Zn4SeS3 (space group P-43m), Sn on S's site, an ordered alloy
functional: DFT (r2SCAN)
shortest Sn–S bond length, q = +4: 2.69 Å
Sn off-site displacement, q = +4: 1.43 Å
shortest Sn–Zn bond length, q = -2: 2.44 Å
Sn off-site displacement, q = -2: 0.02 Å